compound, space group, system, functional, remark, DOS within ~0.4 eV of EF [states/eV per atom]
monoclinic Ta2O2F3, C2/c, -, optB88-vdW, doubtful, 0.378
TaSnSe4, -, freestanding sheet, WC, -, 0.346